{"formula": "InGaS2", "sg": "P3m1", "case": "nanosheet, 2-layer stack", "xc": "PET-MAD-S 1.6+D3(BJ) (machine-learned potential)", "cleavage energy [J m⁻²]": 0.31}
{"formula": "CsICl2", "sg": "R-3m", "case": "Te incorporated on the I sublattice (Te_I), 1 of 8 replaced", "xc": "RPBE", "remark": "doubtful: it includes the strain energy of another functional's geometry", "energy of substitution [eV]": 0.88}
{"formula": "InS", "case": "nanosheet", "xc": "HSE06", "theoretical largest gap near E_F [eV]": 2.684, "theoretical occupied-unoccupied gap [eV]": 2.684}
{"formula": "HfSn2SSe5", "sg": "Cm", "case": "nanosheet, 1L", "xc": "PBE+D3(BJ)", "remark": "doubtful", "ionization energy [eV]": 5.88}
{"formula": "AlBN2(010)", "sg": "Pmc2_1", "case": "slab thickness = 20.1 Å", "xc": "TPSS", "remark": "doubtful: it includes the strain energy of another functional's geometry", "surface energy γ [J m⁻²]": 2.88}
{"formula": "VWCN(11-20)", "sg": "R3m", "case": "slab thickness = 9.0 Å", "xc": "PBE", "work function [eV]": 4.43}
{"formula": "face-centered tetragonal In(001)", "case": "slab thickness = 6.8 Å", "xc": "LDA", "remark": "doubtful: it includes the strain energy of another functional's geometry", "surface energy γ [J m⁻²]": 0.57, "measured": "In (I4/mmm): mean surface energy 0.6 J/m²"}
{"formula": "Li3Zn2SbO6(010)", "sg": "C2/m", "case": "slab thickness = 4.5 Å", "xc": "LDA", "mean nearest-neighbor separation [Å]": 1.926, "film thickness (nucleus to nucleus) [Å]": 2.783, "smallest interatomic separation [Å]": 1.903}
{"formula": "YCoGa5", "sg": "P4/mmm", "case": "neutral Ga vacancy (12-fold site), 28-atom cell", "xc": "r2SCAN", "average DOS within approximately ±0.4 eV of the Fermi level [states/eV per atom]": 0.364}
{"formula": "Ga4AlAs5", "sg": "R3m", "case": "neutral Ga antisite on the Al site (Ga_Al), 40-atom supercell", "xc": "r2SCAN", "mean radial shift ⟨Δr⟩ of the defect's first neighbours (negative if inward) [Å]": 0.004, "max. displacement of host atoms [Å]": 0.004}
{"formula": "MnS2(001)", "sg": "Pa-3", "case": "slab thickness = 10.9 Å", "xc": "SevenNet-l3i5 (machine-learned potential)", "surface energy γ [J m⁻²]": 0.73}
{"formula": "MgCaO2", "sg": "R-3m", "xc": "MACE-MPA-0+D3(BJ) (machine-learned potential)", "E_f [eV/atom]": -3.03}
{"formula": "TaNbN2(11-20)", "sg": "P-6m2", "case": "slab thickness = 7.4 Å", "xc": "PBE", "mean nearest-neighbor separation [Å]": 2.144, "film thickness (nucleus to nucleus) [Å]": 5.738, "smallest interatomic separation [Å]": 2.048}
{"formula": "Sc2AlInN4", "sg": "Cm", "xc": "PW91", "remark": "doubtful: it includes the strain energy of another functional's geometry", "excess enthalpy over a mechanical mixture of C2/m Sc3InN4 and C2/m Al3InN4 [meV per atom]": 40.67}
{"formula": "K2Li8TaNbO10", "sg": "P1", "xc": "SevenNet-0 (machine-learned potential)", "polycrystalline shear modulus in the Voigt-Reuss-Hill approximation [GPa]": 38.62, "Young's modulus E in the Hill approximation [GPa]": 96.55, "maximum phonon frequency at Γ (simulation cell) [cm-1]": 773.8, "excess enthalpy over a mechanical mixture of P-1 KLi4NbO5 and P-1 KLi4TaO5 [meV per atom]": -0.139, "ν (Hill average)": 0.250, "longitudinal acoustic velocity (polycrystalline average) [km s⁻¹]": 5.553}
{"formula": "ilmenite MgSnO3", "case": "neutral Mg monovacancy (V_Mg), 40-atom supercell", "xc": "PBEsol", "cell spin magnetic moment [μB]": 2, "largest atomic spin magnetic moment [μB]": 0.260}
{"formula": "TlAlSSe(11-20)", "sg": "R3m", "case": "slab thickness = 3.7 Å", "xc": "PBE", "E_vac − E_CBM [eV]": 3.98}
{"formula": "MgZnCd6S3Se5", "sg": "Cm", "xc": "PBE", "E_f [eV/atom]": -0.71}
{"formula": "Fe", "sg": "I4/mmm", "case": "neutral vacancy (V_Fe), 32-atom supercell at -1% (001) epitaxial strain", "xc": "PBE", "average DOS within approximately ±0.4 eV of the Fermi level [states/eV per atom]": 1.253, "DOS spin polarization near E_F [%]": -0.37, "cell spin magnetic moment [μB]": 2.335, "largest atomic spin magnetic moment [μB]": 2.035}
{"formula": "GaTaO4(110)", "sg": "I4_1/amd", "case": "slab thickness = 6.8 Å", "xc": "PBEsol", "mean nearest-neighbor separation [Å]": 1.878, "film thickness (nucleus to nucleus) [Å]": 6.553, "smallest interatomic separation [Å]": 1.823}
{"formula": "Li4SeS", "sg": "P4/mmm", "xc": "PBEsol", "remark": "doubtful: it includes the strain energy of another functional's geometry", "excess enthalpy over a mechanical mixture of Fm-3m Li2S and Fm-3m Li2Se [meV per atom]": 6.435}
{"formula": "rock-salt ZnO(110)", "case": "slab thickness = 10.7 Å", "xc": "PBE", "mean nearest-neighbor separation [Å]": 2.095, "film thickness (nucleus to nucleus) [Å]": 9.078, "smallest interatomic separation [Å]": 2.048}
{"formula": "1T-CrTe2", "sg": "P-3m1", "case": "nanosheet, 2-layer stack", "xc": "vdW-DF", "work function [eV]": 5.20}
{"formula": "CaAl2Si2(11-20)", "sg": "P-3m1", "case": "slab thickness = 6.2 Å", "xc": "PBE", "average DOS within approximately ±0.2 eV of the Fermi level [states/eV per atom]": 0.278}